First-principles data

gaseous NiCpH, name: (cyclopentadienyl)hydridonickel
functional: ωB97M-V//ωB97X-D3(BJ)
remark: not checked against measurements; spin-contaminated
vertical ionisation energy (VIE): 8.50 eV

gaseous InMe2I, name: iododimethylindium
functional: ωB97M-V//ωB97X-D3(BJ)
remark: not checked against measurements
vertical ionisation energy (VIE): 8.92 eV
adiabatic ionization energy (AIE): 8.45 eV
EA_adiab: 0.98 eV

gaseous Ga(allyl)2, name: bis(allyl)gallium
functional: r2SCAN-D4//ωB97X-D3(BJ)
remark: not checked against measurements
vertical ionisation energy (VIE): 6.70 eV
adiabatic ionization energy (AIE): 6.03 eV
vertical electron affinity: 1.15 eV
EA_adiab: 1.58 eV
vertical detachment energy (VDE) of the anion: 1.76 eV

gaseous Co(PF3)3, name: tris(trifluorophosphine)cobalt
functional: r2SCAN-D4//ωB97X-D3(BJ)
remark: not checked against measurements
vertical ionisation energy (VIE): 8.40 eV
adiabatic ionization energy (AIE): 7.49 eV

gaseous NbOCl3, name: trichlorooxoniobium
functional: B2GP-PLYP-D3(BJ)//ωB97X-D3(BJ)
remark: not checked against measurements
vertical ionisation energy (VIE): 12.36 eV
adiabatic ionization energy (AIE): 11.84 eV
vertical electron affinity: 1.45 eV
EA_adiab: 2.06 eV
vertical detachment energy (VDE) of the anion: 2.46 eV

gaseous HfCl2Br2, name: dibromodichlorohafnium
functional: B2GP-PLYP-D3(BJ)//ωB97X-D3(BJ)
remark: not checked against measurements
vertical ionisation energy (VIE): 10.94 eV
adiabatic ionization energy (AIE): 10.55 eV
vertical electron affinity: 0.58 eV
EA_adiab: 1.14 eV
vertical detachment energy (VDE) of the anion: 2.15 eV

gaseous LaO, name: lanthanum monoxide
functional: ωB97M-V//ωB97X-D3(BJ)
remark: not checked against measurements
vertical ionisation energy (VIE): 5.27 eV
adiabatic ionization energy (AIE): 5.11 eV
vertical electron affinity: 1.02 eV

gaseous In(allyl)Me, name: (allyl)(methyl)indium
functional: ωB97M-V//ωB97X-D3(BJ)
remark: not checked against measurements
vertical ionisation energy (VIE): 6.75 eV
adiabatic ionization energy (AIE): 5.89 eV
vertical electron affinity: 1.12 eV

gaseous In(tBu)2, name: bis(tert-butyl)indium
functional: B2GP-PLYP-D3(BJ)//ωB97X-D3(BJ)
remark: not checked against measurements
vertical ionisation energy (VIE): 6.16 eV
adiabatic ionization energy (AIE): 5.43 eV
vertical electron affinity: 0.98 eV
EA_adiab: 1.41 eV
vertical detachment energy (VDE) of the anion: 1.62 eV

gaseous MoO(NH2), name: amidooxomolybdenum
functional: CCSD(T)//ωB97X-D3(BJ)
remark: not checked against measurements
vertical ionisation energy (VIE): 7.72 eV
adiabatic ionization energy (AIE): 7.66 eV
vertical electron affinity: 0.85 eV
EA_adiab: 0.95 eV
vertical detachment energy (VDE) of the anion: 0.91 eV

gaseous CrO2I2, name: diiododioxochromium
functional: B2GP-PLYP-D3(BJ)//ωB97X-D3(BJ)
remark: not checked against measurements; the double hybrid and the other functionals disagree
vertical ionisation energy (VIE): 11.09 eV

gaseous ZnCl2(C2H4), name: dichloro(ethylene)zinc
functional: PBE0-D3(BJ)//ωB97X-D3(BJ)
remark: not checked against measurements
vertical ionisation energy (VIE): 10.37 eV
vertical electron affinity: 0.30 eV
EA_adiab: 1.39 eV
vertical detachment energy (VDE) of the anion: 2.49 eV

gaseous ReO3Br, name: bromotrioxorhenium
functional: B2GP-PLYP-D3(BJ)//ωB97X-D3(BJ)
remark: not checked against measurements; spin-contaminated
vertical ionisation energy (VIE): 12.15 eV

gaseous CoOBr2, name: dibromooxocobalt
functional: PBE0-D3(BJ)//ωB97X-D3(BJ)
remark: not checked against measurements
vertical ionisation energy (VIE): 10.63 eV
adiabatic ionization energy (rearranged cation): 9.23 eV
vertical electron affinity: 3.82 eV

gaseous WSCl, name: chlorosulfidotungsten
functional: B2GP-PLYP-D3(BJ)//ωB97X-D3(BJ)
remark: not checked against measurements; spin-contaminated
vertical ionisation energy (VIE): 9.00 eV
adiabatic ionization energy (AIE): 8.15 eV

gaseous FeI(CO)2, name: dicarbonyliodoiron
functional: ωB97M-V//ωB97X-D3(BJ)
remark: not checked against measurements
vertical ionisation energy (VIE): 8.16 eV
adiabatic ionization energy (AIE): 7.74 eV

gaseous NF2Cl, name: chlorodifluoroamine
functional: B2GP-PLYP-D3(BJ)//ωB97X-D3(BJ)
vertical ionisation energy (VIE): 12.11 eV

gaseous Hthd, name: 2,2,6,6-tetramethyl-3,5-heptanedione (enol)
functional: r2SCAN-D4//ωB97X-D3(BJ)
remark: this method's mean absolute error is over its lab check's limit
vertical ionisation energy (VIE): 8.56 eV

gaseous GaMeI2, name: diiodo(methyl)gallium
functional: PBE0-D3(BJ)//ωB97X-D3(BJ)
vertical ionisation energy (VIE): 9.07 eV

gaseous acnac, name: the neutral radical of the 4-methylamino-3-penten-2-onato ligand
functional: PBE0-D3(BJ)//ωB97X-D3(BJ)
remark: not checked against measurements
vertical ionisation energy (VIE): 8.70 eV
adiabatic ionization energy (rearranged cation): 5.96 eV
vertical electron affinity: 1.80 eV
vertical detachment energy (VDE) of the anion: 2.49 eV

gaseous Al(EtCp), name: (ethylcyclopentadienyl)aluminium
functional: PBE0-D3(BJ)//ωB97X-D3(BJ)
remark: not checked against measurements
vertical ionisation energy (VIE): 7.64 eV
adiabatic ionization energy (AIE): 7.27 eV

gaseous Mo(O)EtCl, name: chloro(ethyl)oxomolybdenum
functional: r2SCAN-D4//ωB97X-D3(BJ)
remark: not checked against measurements; a ground state's spin is unsure
vertical ionisation energy (VIE): 7.37 eV
adiabatic ionization energy (AIE): 7.25 eV
vertical electron affinity: 0.56 eV
adiabatic electron affinity (rearranged anion): 2.52 eV

gaseous ReOF4, name: tetrafluorooxorhenium
functional: B2GP-PLYP-D3(BJ)//ωB97X-D3(BJ)
remark: not checked against measurements
vertical ionisation energy (VIE): 10.59 eV
adiabatic ionization energy (AIE): 10.31 eV
vertical electron affinity: 2.26 eV
EA_adiab: 2.71 eV
vertical detachment energy (VDE) of the anion: 3.16 eV

gaseous GeCl3, name: trichlorogermyl radical
functional: B2GP-PLYP-D3(BJ)//ωB97X-D3(BJ)
remark: not checked against measurements
vertical ionisation energy (VIE): 9.59 eV
adiabatic ionization energy (AIE): 8.46 eV
vertical electron affinity: 2.86 eV
EA_adiab: 3.81 eV
vertical detachment energy (VDE) of the anion: 4.46 eV